Within LDA, Rb<sub>2</sub>KNb<sub>3</sub>O<sub>9</sub> in P3m1, No. 156 is found to have a volume of 13 Å³/atom.